DFT results

Crystal, Space group, System, Functional, Remark, Ionization energy [eV], measured
AlCl3, -, sheet, HSE06@PBE, -, 8.97, -
InGaNAs, R3m, "(11-20) surface, 5.6 Å film", DFT-PBE, -, 4.70, -
wurtzite zinc monoselenide (11-20), P6_3mc, 4.0-Å-thick slab, DFT-PBE, -, 6.03, ZnSe (F-43m): ionisation energy = 6.82 eV (vacuum-cleaved surface)
tetragonal NbNO (110), I4_1md, 7.0-Å-thick slab, HSE06@PBE, -, 7.14, -
rhombohedral InAlN2 (11-20), R3m, 8.3-Å-thick slab, PBEsol+D3, -, 5.08, -
HfZrO4, I41/a, "(110) surface, 3.5 Å film", DFT-PBE, -, 6.44, -
yttrium monoaluminate, -, "(11-20) film, slab thickness of about 11 Å, indexed in the ordered cell, O atoms nearest the surface replaced with S", DFT (LDA), -, 7.37, -
α-dilithium oxide (111), -, 5.3-Å-thick slab, DFT-PBE, -, 3.94, -
trigonal Hg2SeTe (11-20), P3m1, 6.6-Å-thick slab, DFT (LDA), -, 5.48, -
Sb3Ga3Se6Te2S, -, sheet, HSE06@PBE, doubtful, 4.79, -
monoclinic WMoO4Br4, Pm, "sheet, 2-layer-thick film", optB88-vdW, -, 6.90, -
Hf3SSe5, Cm, "sheet, 1 layer", rev-vdW-DF2, -, 5.81, -
NaCl-type ytterbium(II) sulfide (001), -, 14.1-Å-thick slab, HSEsol, 4f levels left out, 5.68, -
tetragonal zirconium oxide (100), -, 5.4-Å-thick slab, DFT-PBE, -, 4.70, -
wurtzite indium monophosphide (10-10), P6_3mc, 10.9-Å-thick slab, DFT-PBE, -, 5.17, InP (F-43m): ionisation energy = 5.75 eV
stishovite (silicon(IV) oxide), -, "(001) facet, 6.7-Å-thick slab", HSE06@PBE, -, 8.35, SiO2 (amorphous): ionisation energy = 9.4 eV
monoclinic Sn2SeTe, P2_1/m, "sheet, 1L", optB86b-vdW, -, 4.42, -
wurtzite boron monophosphide (10-10), -, 8.3-Å-thick slab, DFT-PBEsol, -, 5.11, -
rhombohedral MgAl2N2 (11-20), R-3m, 9.1-Å-thick slab, hybrid DFT (HSE06), -, 4.39, -
ZrSeS2, -, sheet, WC, doubtful, 5.67, -
tetragonal germanium disulphide (110), I-42d, 11.8-Å-thick slab, HSE06@PBE, -, 7.40, -
monoclinic hafnium titanate (010), Pc, 14.8-Å-thick slab, HSEsol, -, 8.44, -
monoclinic HfZrSe4, P2/c, "sheet, 2-layer-thick film", rev-vdW-DF2, -, 5.69, -
trigonal InGa2AlSb4 (11-20), P3m1, 4.4-Å-thick slab, HSE06+D3(BJ), -, 5.55, -